- interfacial carbon impurity on silicon lattice sites, IrSi(001) on Si(111), sheet concentration of 1.3×10¹⁴ atoms/cm²: HSE06 hybrid DFT (remark: another sort of site lies lower; the contact is strongly strained; an idealized interface; the same calculation in r2SCAN failed its lab check) ΔE vs. main interface site (Si site, Si interior) 0.68 eV, energy for Si-site substitution in the third atomic layer of Si with respect to the main interfacial site 0.43 eV, ΔE vs. main interface site (Si site, atomic layer 1 of Si) 0.00 eV, dopant energy on the Si sublattice deep inside IrSi, relative to the primary interface site 3.44 eV
- SiO2/Si(001) graded interface with Sb substituted for Si, sheet concentration of 1.69×10¹⁴ atoms/cm²: HSE06 hybrid DFT (remark: a nearly equal site gives another shift; energies inside the oxide are probably several eV too high; an idealized interface; this method failed its lab check) ΔE vs. main interface site (Si site, Si interior) -0.07 eV, energy for Si-site substitution in the third atomic layer of Si with respect to the main interfacial site 0.00 eV, energy at the substitutional site in the second Si atomic layer relative to the main interface site 0.00 eV, dopant energy on the Si sublattice deep inside SiO2, relative to the primary interface site 5.51 eV
- interfacial antimony impurity on germanium lattice sites, NiGe(212) on Ge(001), sheet concentration of 1.55×10¹⁴ atoms/cm²: HSE06 hybrid DFT (remark: the contact is strongly strained; an idealized interface; the same calculation in r2SCAN failed its lab check) ΔE vs. main interface site (Ge site, Ge interior) 1.17 eV, energy for Ge-site substitution in the third atomic layer of Ge with respect to the main interfacial site 0.42 eV, ΔE vs. main interface site (Ge site, atomic layer 1 of Ge) 0.00 eV, dopant energy on the Ge sublattice deep inside NiGe, relative to the primary interface site 0.49 eV
- Ge in place of Al or Ga at the interface of AlAs on GaAs(001), 1.56×10¹⁴ per cm²: r2SCAN meta-GGA dopant energy on the Ga sublattice deep inside GaAs, relative to the primary interface site 0.03 eV, relative energy when substituting for Ga in the 8th GaAs atomic layer (main interface site = 0) 0.03 eV, energy on the Ga site in the fourth atomic layer of GaAs relative to the main interface site 0.05 eV, solute energy relative to the main interface site (substituted for Ga, second atomic layer on the GaAs side) 0.03 eV, energy on the Al site in the first atomic layer of AlAs relative to the main interface site 0.00 eV, dopant energy on the Al sublattice deep inside AlAs, relative to the primary interface site 0.01 eV
- copper interstitial at the interface between AlN and the GaN(0001) substrate, sheet concentration of 2.85×10¹⁴ atoms/cm²: HSE06 hybrid DFT interstitial site energy in the bulk-like region of GaN, referenced to the main interfacial site -0.18 eV, energy of an interstitial at the interface relative to the main interface site 0.00 eV, interstitial site energy in the bulk-like region of AlN, referenced to the main interfacial site 0.53 eV
- Ge in place of Ga or In at the interface of In0.5Ga0.5As on InP(001), 1.43×10¹⁴ per cm²: r2SCAN meta-GGA dopant energy on the Ga sublattice deep inside In0.5Ga0.5As, relative to the primary interface site 0.01 eV, dopant energy on the In sublattice deep inside In0.5Ga0.5As, relative to the primary interface site -0.03 eV
- lanthanum substitution for tungsten at the WSi2(110)/Si(001) interface, sheet concentration of 1.12×10¹⁴ atoms/cm²: HSE06 hybrid DFT (remark: another sort of site lies lower; an idealized interface; the same calculation in r2SCAN failed its lab check) ΔE vs. main interface site (Si site, atomic layer 1 of Si) -1.01 eV, ΔE(X_W, interface) vs. main interface site 0.00 eV, dopant energy on the W sublattice deep inside WSi2, relative to the primary interface site 5.76 eV
- P in place of Si at the interface of TiC(111) on 4H-SiC(000-1), 3.05×10¹⁴ per cm²: r2SCAN meta-GGA (remark: a nearly equal site gives another shift; an idealized interface; this method failed its lab check on Si and Ge) E(X_Si, interior of 4H-SiC) − E(X, main interface site) 0.24 eV, E(X_Si, sixth atomic layer, 4H-SiC) − E(main interface site) 0.22 eV, relative energy of the dopant substituting for Si in the fourth 4H-SiC atomic layer, referenced to the main interface site 0.07 eV, substitutional impurity energy on the Si site in the second atomic layer of 4H-SiC, relative to the main interface site 0.00 eV
- Sn-for-Si substitution at the C49-TiSi2(010)//Si(001) interface, sheet concentration of 1.69×10¹⁴ atoms/cm²: r2SCAN meta-GGA (remark: the contact is strongly strained; an idealized interface; this method failed its lab check) substitutional impurity energy on the Si site in bulk C49-TiSi2, relative to the main interface site 1.55 eV
- Cl interstitial at the TiSi/Si interface with TiSi(101) ∥ Si(001), sheet concentration of 1.69×10¹⁴ atoms/cm²: HSE06 hybrid DFT (remark: another sort of site lies lower; a lone dopant may differ; an idealized interface; the same calculation in r2SCAN failed its lab check) energy of an interstitial in Si away from the interface, relative to the main interface site 1.25 eV, energy of an interstitial at the interface relative to the main interface site 0.00 eV, energy on the Si site in the first atomic layer of TiSi relative to the main interface site -1.24 eV, interstitial site energy in the bulk-like region of TiSi, referenced to the main interfacial site 2.39 eV
- Si0.5Ge0.5 on (111) Si with C substitution for either Ge or Si at the interface, sheet concentration of 1.95×10¹⁴ atoms/cm²: HSE06 hybrid DFT (remark: the alloy is an ordered stand-in) ΔE vs. main interface site (Si site, Si interior) 0.09 eV, energy at the substitutional site in the second Si atomic layer relative to the main interface site 0.02 eV, energy on the Si site in the first atomic layer of Si0.5Ge0.5 relative to the main interface site 0.00 eV, dopant energy on the Ge sublattice deep inside Si0.5Ge0.5, relative to the primary interface site 0.12 eV
- In in place of Si at the interface of SiO2 on Si(001), model with a dimer, 1.69×10¹⁴ per cm²: r2SCAN meta-GGA (remark: a nearly equal site gives another shift; energies inside the insulator are largely the cost of charging the slab; an idealized interface; this method failed its lab check) ΔE vs. main interface site (Si site, Si interior) 0.15 eV, energy at the substitutional site in the sixth Si atomic layer relative to the main interface site 0.11 eV, energy for Si-site substitution in the third atomic layer of Si with respect to the main interfacial site 0.00 eV, energy at the substitutional site in the second Si atomic layer relative to the main interface site 0.04 eV, ΔE vs. main interface site (Si site, atomic layer 1 of Si) 0.47 eV, dopant energy on the Si sublattice deep inside SiO2, relative to the primary interface site 5.48 eV